crystal  case  functional  remark  core-level In 3d binding-energy shift (relative to its element's mean in the defect-free film) [eV]
am-InGaZnO4  In atom (neighbours O at 2.09, 2.17, 2.19, 2.20 and 2.20 Å; nearest metal Zn at 2.89 Å; 2.5 Å from the defect) at an O vacancy (charge +2; the missing O was bonded to 2 In and 1 Ga; nearest metals Ga at 2.4 Å, In at 2.5 Å, In at 2.5 Å, Ga at 3.0 Å and Zn at 3.1 Å)  HSE06 ΔSCF on r²SCAN geometries  not checked against measurements; a learned potential made the glass; without the cell's charged background, about 0.2 eV higher per unit of positive charge  0.47